Calculated properties

crystal & symmetry & system & functional & remark & result \\
\hline
oxygen vacancy near the a-La$_2$O$_3$/a-SiO$_2$ interface & - & 0.3 Å deep in the a-SiO$_2$ layer measured from interface 1, bonded to 2 La and 1 Si & DFT-HSE06 & one site in one model; not converged with the cell's size; this method missed its lab check; includes rebonding & mass-weighted displacement ΔQ between the charge states (+2/0) 21.5 amu^½ Å \\
a C vacancy near the interface of Al2O3 on 4H-SiC(0001) & - & 1.4 Å into the 4H-SiC from interface 1, the Si face, (0001), of 4H-SiC against Al2O3, at a site bonded to 4 Si & DFT-HSE06 & one site in one model; the defect moves or rebonds away from this site; this method missed its lab check & effective correlation energy U (charge +1) -0.32 eV; effective correlation energy U (charge 0) 1.32 eV \\
Si2Cl6 adsorbed on Ni/Si-terminated NiSi(111) precovered with 1.9 (Cp) per nm² & - & 1.54 nm² cell & r2SCAN+rVV10//rev-vdW-DF2 & the same calculation in rev-vdW-DF2 missed its lab check on clean surfaces & adsorption energy (negative if bound) -0.70 eV \\
bare Al(111) & - & ordered monolayer of the thiol C12H26S (R-SH → RS* + ½ H2, R = dodecyl), 4.84 molecules per nm², 1 per cell & r2SCAN+rVV10 on rev-vdW-DF2 geometries & not checked against measurements & work function of the uncoated surface 4.21 eV \\
amorphous InGaZnO4 with 6.9 OH per nm² & - & band of the bend of OH bonded to Ga and In (the 4th highest in wavenumber of 5 such; one mode per cell) at the reacting site after the step O-SiH2(NEt2)* + H2O → O-SiH2(OH)* + HNEt2 (earlier: SiH2(NEt2)2 binds at O-H and loses NEt2 as HNEt2), 1.2 nm² cell & r2SCAN+rVV10 & such values missed their lab check in r2SCAN+rVV10; one small patch, and a learned potential made the glass; the product may have lower forms & harmonic wavenumber 817 cm-1; harmonic wavenumber with D in place of H 638 cm-1 \\
clean (0001) surface of Co & - & reaction Me* + H* → CH4 (ligand's removal by adsorbed hydrogen; following CH4 → Me* + H*), surface cell area 0.84 nm² & r2SCAN+rVV10 & not checked against measurements & reaction energy (to the separated products) 0.51 eV; reaction energy (to the adsorbed products, before desorption) 0.36 eV; desorption energy of the gaseous product 0.15 eV \\
a-InGaZnO (In:Ga:Zn = 1:3:6) & - & O atom (bonded to 2 In and 2 Zn; 3.38 Å from the defect) at an O vacancy (charge +2; the missing O was bonded to 1 Ga and 3 Zn; nearest metals Zn at 2.0 Å, Zn at 2.0 Å, Ga at 2.2 Å, Zn at 2.8 Å and Ga at 3.0 Å) & DFT-r2SCAN & such values missed their lab check; a learned potential made the glass; includes a lasting rearrangement of the glass & quadrupole coupling C_Q of ¹⁷O 1.38 MHz; field-gradient asymmetry η 0.71 \\
AlN(0001) with a full mixed monolayer on the first-layer Al atoms (75% OH, 25% H$_2$O) & - & band of the bend of OH bonded to Al (mixed with the torsion of OH2 bonded to Al; Al-O stretch of OH bonded to Al; the lower in wavenumber of 2 such; 5 modes per cell), 1.0 nm² supercell & rev-vdW-DF2 & the slab has an unscreened polarization field & harmonic wavenumber (intensity-weighted mean) 808 cm-1 \\
LaCl$_3$(10-10) surface & - & reaction La* + 3 Cl* + Htfac(g) → La vacancy + LaCl2(tfac)(g) + HCl(g) (tfac = trifluoroacetylacetonate) at a top La atom (originally bonded to 8 Cl), surface unit cell of 1.96 nm² & rev-vdW-DF2//r2SCAN+rVV10 & r2SCAN+rVV10 missed its lab check on which materials etch & overall reaction energy per atom removed 3.97 eV \\
transition state of the gas-phase protolysis SiH(N(CH3)2)3 + HBr → SiBr(N(CH3)2)3 + H2 & - & singlet pathway & ωB97X-D3(BJ) & - & Si-H distance (breaking bond) 1.97 Å; Si-H Mayer bond order (breaking bond) 0.25; H-Br distance (breaking bond) 2.08 Å; H-Br Mayer bond order (breaking bond) 0.15; Si-Br distance (forming bond) 3.08 Å; Si-Br Mayer bond order (forming bond) 0.41 \\
clean (110) surface of tungsten & - & surface W atom (bonded to H and 10 W, and to Si of the adsorbate; level with the adsorbate-free surface's top heavy atom; one of 3 alike) beside intact adsorbed SiH4, 0.88 nm⁻² coverage & r2SCAN on r2SCAN+rVV10 geometries & partly dissociated, with a bond stretched by over 18%; at best metastable, as a reacted form is lower & Bader charge of W (ground state) 0.16 e; Bader charge of W (with the core hole, counting its charge) -0.49 e \\
water-induced Si–O bond scission in aqueous Si(OH)$_2$F-OSiH$_3$ (a molecular model of SiO$_2$) & - & 1 extra explicit H2O, pure water, associative mechanism & PBE0-D3(BJ)/SMD//B3LYP-D4 & this method missed its lab check & Gibbs energy barrier at 25 °C (largest rise from the reactants or any minimum reached first) 78.6 kJ/mol; log10 of the Eyring rate per bond in s⁻¹ (25 °C, in pure water) -1.0 \\
zinc blende GaN co-doped with 12.5% Mg and 12.5% Ge on the cation sites & - & relaxed lattice parameters and positions (zero stress), one Ga$_{36}$Mg$_6$Ge$_6$N$_{48}$ SQS, no configurational averaging & DFT-r2SCAN & not checked against measurements & energy relative to the wurtzite phase -10.0 meV per formula unit \\
clean Ge(001)-(2×1) apart from the reaction site & - & reaction SiH2CH3* → SiH2* + CH3* (decomposition of an adsorbed fragment; the group's CH3 moves to a surface Ge atom that is two bonds from its site, and its Si atom bonds to a surface Ge atom that is two bonds from its site) at the two atoms of one dimer (Ge-SiH2CH3 and Ge-H), surface cell area 2.56 nm² & RPBE//r2SCAN+rVV10 & not checked against measurements; the reference surface relaxed to a lower form & reaction energy (to the product, at the best site found) 0.12 eV \\
gas-phase dissociation WCl5(NMe3)⁻ → WCl4(NMe3)⁻ + Cl & - & - & ωB97M-V//ωB97X-D3(BJ) & not checked against measurements; far from the other functionals & dissociation energy at 0 K 3.77 eV \\
the aqueous oxidation of the Si-Ge bond of Si(GeH3)2(OH)-GeH3 (a cluster model of SiGe) by H2O2 with NH3 & - & 3 further explicit waters, etchant at 1 mol/L, its parts already together, multistep oxidation & PBE0-D3(BJ)/SMD//B3LYP-D4 & this method missed its lab check; the change with temperature is unreliable; ωB97M-V's barriers for Ge and SiGe are far above those from measured etch rates & log10 of the Eyring rate per bond in s⁻¹ (80 °C, 1 mol/L of preassociated etchant) 0.5 \\
Hf & P63/mmc & in shear on (0001) along [2-1-10], other stresses relaxed & RPBE & - & true shear stress (at 1.4% shear strain) 0.78 GPa; true shear stress (at 3.5% shear strain) 1.92 GPa; true shear stress (at 7% shear strain) 3.63 GPa; true shear stress (at 10.5% shear strain) 4.91 GPa; true shear stress (at 14% shear strain) 5.68 GPa; true shear stress (at 17.5% shear strain) 5.92 GPa \\
ferroelectric LiTaO$_3$ & R3c, no. 161 & substitutional Pb impurity at the Ta site, using elemental reference phases for the atomic chemical potentials & DFT-HSE06 & a hybrid suits this metal reservoir poorly; not checked against measurements & formation energy with Fermi level in mid gap 8.63 eV; most stable charge with Fermi level in mid gap -1 e; formation energy with Fermi level at valence band top (charge +3) 6.38 eV; formation energy with Fermi level at valence band top (charge -1) 11.35 eV; formation energy with Fermi level at valence band top (charge -3) 19.02 eV \\
hexagonal La2O3 & P-3m1 & F on O's site next to Sr on La's site, charge +1, spin 1/2, on the O site with 6 La at a mean 2.73 Å, about C1 symmetry, nucleus: La with 7 O at 2.31 to 2.81 Å, 2.81 Å from the atom with the most spin & PBEsol on HSE06 geometries & a lower, rearranged state exists; the isotropic part lacks core polarization & isotropic ¹³⁹La hyperfine coupling a -16.9 MHz; axial ¹³⁹La hyperfine coupling b (A∥ = a + 2b) 1.74 MHz \\
cassiterite (SnO$_2$) & - & substitutional Cd impurity at the Sn site, global-minimum configuration found for each charge state & DD-r2SCAN & not checked against measurements & transition level above valence band (0/-1) 1.47 eV; pressure coefficient of the transition level's height above the valence band (0/-1) 16 meV/GPa; pressure coefficient of the transition level's depth below the conduction band (0/-1) 38 meV/GPa \\
bare In$_{0.5}$Ga$_{0.5}$As (110) substrate & - & surface Ga atom (bonded to 3 As, and to O of the adsorbate; 0.5 Å below the adsorbate-free surface's top heavy atom) beside intact adsorbed O3, 0.69 nm⁻² coverage & HSE06 ΔSCF on r2SCAN+rVV10 geometries & its lab check passed, but had no case like this; the alloy is an ordered stand-in; at best metastable, as a reacted form is lower & core-level Ga 2p3/2 binding-energy shift (relative to the substrate's own line) -0.51 eV \\
p(2×2) asymmetric-dimer reconstruction of clean Si(100) & - & O atom (bonded to Mo, and to Si of the surface; O-Mo 1.83 Å, O-surface Si 1.74 Å) of intact adsorbed MoO2Cl2, 0.85 nm⁻² coverage & HSE06 ΔSCF on r2SCAN+rVV10 geometries & its lab check passed, but had no case like this; at best metastable, as a reacted form is lower; less sure, as electrons probably drifted into a level that the hole pulls down & core-level O 1s binding energy (from the vacuum level of the adsorbate-free surface, calibrated to one measured line) 536.09 eV \\
HfSiO$_4$ & I4$_1$/amd, no. 141 & substitutional Mn impurity at the Hf site, charge +1, spin 2, about Cs symmetry, nucleus: Hf with 8 O at 2.06 to 2.38 Å, 3.9 Å from the atom with the most spin & PBEsol on HSE06 geometries & the ground state is unsure & net spin on the atom (in its Voronoi cell) -0.006 electrons \\
NH2 adsorbed on Rh(211) precovered with 1.7 (EtCp) per nm² & - & 1.78 nm² cell & optB88-vdW//rev-vdW-DF2 & the same calculation in rev-vdW-DF2 missed its lab check on clean surfaces; the clean surface's cell may differ in width & change in adsorption energy from the clean surface (positive if weaker) 0.09 eV \\
amorphous Ga2O3 & - & O atom (bonded to 3 Ga at 1.86 to 1.91 Å), defect-free, quenched sample 7 & HSE06 on r2SCAN geometries & such values missed their lab check; a learned potential made the glass & quadrupole coupling C_Q of ¹⁷O 7.62 MHz \\
HfO$_2$(001) (monoclinic, clean surface) & - & Cl atom (bonded to B) of intact adsorbed BCl3, 0.95 nm⁻² coverage & r2SCAN ΔSCF on r2SCAN+rVV10 geometries & its lab check passed, but had no case like this; the surface is metastable, as it has a lower form; at best metastable, as a reacted form is lower; a bond of the surface opens & core-level Cl 2p3/2 binding energy (from the vacuum level of the adsorbate-free surface, calibrated to one measured line) 204.96 eV \\
the gas-phase protolysis Rh(C2H4)2Cp + CH3SH → Rh(C2H4)2(CH3S) + CpH & - & - & ωB97M-V//ωB97X-D3(BJ) & this method missed its lab check on activation energies; the saddle lies below the separated products; part of the path wasn't followed, so the barrier may be higher & activation enthalpy at 298 K (from separated reactants, singlet path) 109.6 kJ/mol \\
rock-salt MgO & - & Mg-site vacancy next to a substitutional Ga impurity at the Mg site, global-minimum configuration found for each charge state & HSEsol & the supercell may bias an open shell's anisotropy; not checked against measurements & lowest principal value of the elastic dipole (positive if it expands the crystal) (charge +1, Fermi level at the valence band top) -1.1 eV; middle principal value of the elastic dipole (positive if it expands the crystal) (charge +1, Fermi level at the valence band top) 0.6 eV; highest principal value of the elastic dipole (positive if it expands the crystal) (charge +1, Fermi level at the valence band top) 1.8 eV \\
antipolar orthorhombic (Pbca) ZrO2 with In on 6.25% of the cation sites and compensating vacancies on 1.56% of the O sites & - & clamped to the polar phase's (001) plane at +2% biaxial strain, in its own lowest orientation, one quasi-random Zr30In2O63 cell & DFT-PBEsol & not checked against measurements & energy relative to the polar Pca21 film -17.3 meV per formula unit \\
decomposition of WO$_2$Cl$_2$* to WO$_2$Cl* + Cl* over silicon-terminated tetragonal WSi$_2$(112) with preadsorbed tungsten (18.5 atoms/nm²) & - & 1.24 nm² surface supercell & rev-vdW-DF2 & this method missed its lab check on clean surfaces' barriers; the surface itself rearranges; the layer is metastable & energy of the transition state relative to the gas-phase reactant -7.42 eV \\
a-InGaZnO (In:Ga:Zn = 3:1:2) & - & Zn atom (bonded to 4 O and 1 H; to 4 O without the defect; 1.84 Å from the defect) at an O vacancy holding one H (charge -1; as H on metal; the missing O was bonded to 1 In and 2 Zn; nearest metals Zn at 1.8 Å, Zn at 2.0 Å, In at 2.1 Å, In at 3.3 Å and Ga at 3.4 Å) & LAK on r2SCAN geometries & such values missed their lab check; a learned potential made the glass; it may ionize in a larger cell; metals trap two of the electrons, and in HSE06 such forms are almost never as stable as charge +1 & quadrupole coupling C_Q of ⁶⁷Zn -17.6 MHz \\
bare GaAs (110) substrate & - & F atom (bonded to As of the surface) of reacted XeF2 (split into Xe (with no bond to the surface), F (on Ga) and F (on As)), 0.74 nm⁻² coverage & PBEsol ΔSCF on r2SCAN+rVV10 geometries & not checked against measurements; other products may be lower & core-level F 1s binding-energy shift (relative to F bonded to Xe in gaseous XeF2) -2.16 eV \\